Calculated properties

RhF6 on Rh(111) by r2SCAN+rVV10//rev-vdW-DF2 (remark: the same calculation in rev-vdW-DF2 missed its lab check; the energy of spin polarization is rev-vdW-DF2's; the slab's lower magnetic state isn't used) => adsorption energy, with more negative values meaning stronger binding -4.72 eV, formation energy w.r.t. Rh(s) + HF(g) + H2(g) 2.58 eV